First-principles data

compound; symmetry; theory; theoretical band gap [eV]
C6H14Mn2N2O10P2; P21/c, monoclinic; HSE; 3.83